crystal; space group; system; functional; remark; result; experiment
ordered PtSi₀.₇₅Ge₀.₂₅; Pm, #6; -; PET-OMAD-S (machine-learned potential); -; volume per atom 15 A^3/atom; -
Ba₂O₆SnTi; Fm3̄m, #225; under 6 GPa pressure; CHGNet 0.3.0 (machine-learned potential); -; volume per atom 13 A^3/atom; -
Mn₄VWZr₂; R3̄m, #166; -; LDA; -; near-Fermi-level density of states (DOS, window half-width ≈ 0.2 eV) 0.629 states/eV per atom; -
cubic double perovskite BiCs₂I₆Na; -; -0.75% biaxial strain parallel to (111); PET-MAD-S 1.6 (machine-learned potential); -; volume per atom 46 A^3/atom; -
CdFeOS; R3m, #160; uniaxial [0001] strain of -1%; optB88-vdW; -; "average band velocity magnitude at EF 1.771 10⁵ m/s; spin polarization P close to the Fermi level -57.91 %; maximum spin magnetic moment on a single atom 3.337 Bohr magnetons"; -
O₈Si₃Zr; P3m1, #156; in the TiSi₃O₈ lattice; revPBE; -; calculated minimum direct energy gap 4.850 eV; -
GaIn₃SSe₃; P3m1, #156; -; PBE+D3(BJ); -; "harmonic average of the effective mass of holes over crystal directions 0.149 m_e; Voigt–Reuss–Hill shear modulus 15.88 GPa; VRH-averaged elastic modulus E 40.13 GPa; C11 70.99 GPa; C12 22.96 GPa"; -
F₁₂MnSb₂; -; two-dimensional structure, +1.5% in-plane uniaxial strain perpendicular to the shortest lattice vector, other dimensions fixed; HSE03; -; magnetic moment per atom 0.3 μB per atom; -
WSe₃ (tungsten triselenide); P4/nmm, #129; -; r2SCAN; doubtful; near-Fermi-level density of states (DOS, window half-width ≈ 0.2 eV) 0.153 states/eV per atom; -
Cd2ZnS2Se; P3m1; -; GLLB-SC; -; harmonic average of the effective mass of holes over crystal directions 0.430 m_e; -
SnSe (tin monoselenide); F4̄3m, #216; -; PBEsol; -; "calculated density 4.452 g/cm3; mean nearest-neighbour distance 2.882 angstrom; lattice parameter along the a axis 6.656 angstrom; minimum pair distance r_min around Sn sites 2.882 angstrom"; SnSe (orthorhombic distorted rock salt, Pnma): density 6.18 g/cm³ (300 K)
ordered PbS₀.₅Se₀.₅; Pmm2, #25; -; r2SCAN; doubtful: it includes the strain energy of another functional's geometry; structural energy difference relative to the R3̄m form 10.63 meV/atom; -
dhcp Pd; P63/mmc; -; MEAM (force field); without LO-TO splitting; highest-frequency Γ mode without LO–TO splitting 194 cm^-1; -
KLaO₂; R3̄m, #166; +2.4% biaxial strain parallel to (101̄0); LDA; -; "harmonic average of the effective mass of holes over crystal directions 1.570 m_e; strain energy 8.484 meV/atom; average of the two in-plane principal stresses (tension taken as positive) 3.255 GPa"; -
Cd₂GeO₆Sn; R3, #146; +2.4% (0001) biaxial strain, out-of-plane dimension fixed; PBE; -; "mean nearest-neighbour distance 2.051 angstrom; distance from tin to the closest atom in its first coordination shell 2.114 angstrom; distance from tin to the furthest atom in its first coordination sphere 2.152 angstrom"; -
Pd4Se3S5; R3; +1.6% biaxial strain in the (0001) plane; MS2; -; near-Fermi-level density of states (DOS, window half-width ≈ 0.4 eV) 0.587 states/eV per atom; -
MgSe₄Y₂; Fd3̄m, #227; -; revPBE; doubtful: it includes the strain energy of another functional's geometry; enthalpy of formation -1.7 eV atom⁻¹; -
Al₃As₂Sb; I4̄m2, #119; -; PW91; -; volume per atom 26 A^3/atom; -
Cr₃HfN₄; Cmmm, #65; -; MACE-MPA-0 (machine-learned potential); -; volume per atom 10 A^3/atom; -
PbZn; Pmma, #51; -; BLYP; -; "near-Fermi-level density of states (DOS, window half-width ≈ 0.2 eV) 0.479 states/eV per atom; average band velocity magnitude at EF 9.440 10⁵ m/s"; -
N₄NbTi₂Zr; P2/m, #10; -; PBE; -; calculated electronic band gap 0.0 eV; -
Ba₂NbO₆Sc; P4/mmm, #123; -3% biaxial strain parallel to (001); PET-OMat-S (machine-learned potential); -; volume per atom 14 A^3/atom; -
WCo2; P-3m1; -; PBE; doubtful: it includes the strain energy of another functional's geometry; enthalpy of formation 0.3 eV atom⁻¹; -
AuCuSn₂; P3̄m1, #164; -0.8% biaxial strain parallel to (0001); PET-MAD-S 1.6 (machine-learned potential); -; volume per atom 21 A^3/atom; -